First-principles data

When the reaction O(surface) + H2S(g) → S(surface) + H2O(g) on initially bare α-quartz SiO2(0001), closed by siloxane bridges, after replacing 4.9 O per nm² by S (in-plane supercell area: 1.44 nm2) is calculated with rev-vdW-DF2//r2SCAN+rVV10 (remark: not checked against measurements), the cumulative average reaction energy up to this coverage, starting from zero is 1.16 eV and the coverage-averaged reaction energy, 3.5 nm⁻² → this coverage is 1.03 eV.
When the reaction OH(surface) + 1/2 Br2(g) → Br(surface) + 1/2 O2(g) + 1/2 H2(g) on rutile SnO2(110) hydroxylated with 4.7 terminal + 4.7 bridging OH nm⁻², with 0.8 OH nm⁻² exchanged for Br (in-plane supercell area: 1.29 nm2) is calculated with HSE06//r2SCAN+rVV10 (remark: not checked against measurements; sensitive to the slab's thickness), the cumulative average reaction energy up to this coverage, starting from zero is 1.59 eV.
When the reaction S(g) → S(surface) on S/Nb(110) with 9.8 S atoms nm⁻² adsorbed on the originally clean surface (in-plane supercell area: 0.92 nm2) is calculated with RPBE//r2SCAN+rVV10 (remark: r2SCAN+rVV10 missed its lab check; a rebuilt layer, which a real surface needn't reach), the cumulative average reaction energy up to this coverage, starting from zero is -5.33 eV.
We ran rev-vdW-DF2//r2SCAN+rVV10 on the reaction HBr(g) → Br(surface) + 1/2 H2(g) on restructured C54 TiSi2(001) with 0.6 Br nm⁻² adsorbed on the initially bare surface (in-plane supercell area: 1.57 nm2) (remark: not checked against measurements; a rebuilt layer, which a real surface needn't reach) and found that its cumulative average reaction energy up to this coverage, starting from zero is -1.82 eV.
When the reaction O(surface) + 2 HF(g) → 2 F(surface) + H2O(g) on initially bare α-Al2O3(1-102), after replacing 6.6 O per nm² by 2 F each (1.22 nm² cell) is calculated with RPBE//r2SCAN+rVV10 (remark: not checked against measurements; a rebuilt layer, which a real surface needn't reach), the cumulative average reaction energy up to this coverage, starting from zero is -1.81 eV and the coverage-averaged reaction energy, 4.1 nm⁻² → this coverage is -1.67 eV.
When the reaction HCl(g) → HCl(surface, split or whole) on initially clean (010) facet of α-phase MoO3 with HCl adsorbed to a surface density of 7.0 × 10¹⁴ molecules/cm² (in-plane supercell area: 1.29 nm2) is calculated with r2SCAN+rVV10 (remark: not checked against measurements; a rebuilt layer, which a real surface needn't reach; the slab may be too thin), the cumulative average reaction energy up to this coverage, starting from zero is -0.42 eV and the coverage-averaged reaction energy, 5.4 nm⁻² → this coverage is -0.70 eV.
When the reaction OH(surface) + HF(g) → F(surface) + H2O(g) on hydroxylated MgO(111), with 13.1 bridging OH per nm², after replacing 3.3 OH per nm² by F (0.92 nm² cell) is calculated with rev-vdW-DF2//r2SCAN+rVV10 (remark: not checked against measurements), the cumulative average reaction energy up to this coverage, starting from zero is -0.89 eV and the coverage-averaged reaction energy, 1.1 nm⁻² → this coverage is -0.87 eV.
When the reaction 1/2 H2(g) → H(surface) on H/Au(100) with 0.7 H atoms nm⁻² adsorbed on the originally clean surface (in-plane supercell area: 1.34 nm2) is calculated with RPBE//r2SCAN+rVV10 (remark: r2SCAN+rVV10 missed its lab check), the cumulative average reaction energy up to this coverage, starting from zero is 0.27 eV.
We ran rev-vdW-DF2//r2SCAN+rVV10 on the reaction HCl(g) → HCl(surface, split or whole) on GaN (10-10) slab with every top Ga bonded to one OH and every top N to one H, plus 4.1 adsorbed HCl per nm² (in-plane supercell area: 0.99 nm2) (remark: not checked against measurements; a rebuilt layer, which a real surface needn't reach) and found that its cumulative average reaction energy up to this coverage, starting from zero is -1.08 eV and its coverage-averaged reaction energy, 2.0 nm⁻² → this coverage is -1.06 eV.
We ran HSE06//r2SCAN+rVV10 on the reaction 1/2 H2(g) → H(surface) on Si(110), with one H on each top Si atom, after adsorbing 9.6 H per nm² (1.25 nm² cell) (remark: r2SCAN+rVV10 missed its lab check on metals; a rebuilt layer, which a real surface needn't reach) and found that its cumulative average reaction energy up to this coverage, starting from zero is 0.03 eV and its coverage-averaged reaction energy, 6.4 nm⁻² → this coverage is 0.01 eV.
When the reaction F(g) → F(surface) on F/Ag(100) with 9.0 F atoms nm⁻² adsorbed on the originally clean surface (in-plane supercell area: 1.33 nm2) is calculated with r2SCAN+rVV10 (remark: this method missed its lab check), the cumulative average reaction energy up to this coverage, starting from zero is -3.70 eV.
When the reaction HCl(g) → HCl(surface, split or whole) on (0001)-oriented AlN with NH2 (θ = 0.75) and NH3 (θ = 0.25) preadsorbed on separate top Al atoms, plus HCl adsorbed at an areal density of 2.0 × 10¹⁴ cm⁻² (in-plane supercell area: 1.00 nm2) is calculated with RPBE//r2SCAN+rVV10 (remark: not checked against measurements; a rebuilt layer, which a real surface needn't reach; the polar slab has an unscreened field), the cumulative average reaction energy up to this coverage, starting from zero is -1.20 eV and the coverage-averaged reaction energy, 1.0 nm⁻² → this coverage is -1.13 eV.
When the reaction O(surface) + H2S(g) → S(surface) + H2O(g) on initially bare tetragonal SrTiO3(001), TiO2-ended, after replacing 14.9 O per nm² by S (in-plane supercell area: 1.21 nm2) is calculated with RPBE//r2SCAN+rVV10 (remark: not checked against measurements; a rebuilt layer, which a real surface needn't reach), the cumulative average reaction energy up to this coverage, starting from zero is 0.08 eV and the coverage-averaged reaction energy, 9.9 nm⁻² → this coverage is 0.20 eV.
When the reaction I(g) → I(surface) on initially clean ZrN(100) after adsorption of 2.4 I atoms per nm² (in-plane supercell area: 0.84 nm2) is calculated with rev-vdW-DF2//r2SCAN+rVV10 (remark: not checked against measurements), the cumulative average reaction energy up to this coverage, starting from zero is -3.47 eV.
When the reaction 1/2 H2(g) → H(surface) on germanium (110) surface, fully hydrogen-terminated with one H per top Ge atom, after adsorbing 1.5 H per nm² (in-plane supercell area: 1.36 nm2) is calculated with RPBE//r2SCAN+rVV10 (remark: r2SCAN+rVV10 missed its lab check on metals; a rebuilt layer, which a real surface needn't reach), the cumulative average reaction energy up to this coverage, starting from zero is 0.36 eV.
When the reaction OH(surface) + 1/2 Cl2(g) → Cl(surface) + 1/2 O2(g) + 1/2 H2(g) on hydroxylated monoclinic ZrO2(001) with a bridging OH coverage of 7.5 per nm², in which 0.9 OH per nm² have been replaced by Cl (in-plane supercell area: 1.07 nm2) is calculated with RPBE//r2SCAN+rVV10 (remark: not checked against measurements), the cumulative average reaction energy up to this coverage, starting from zero is 1.49 eV.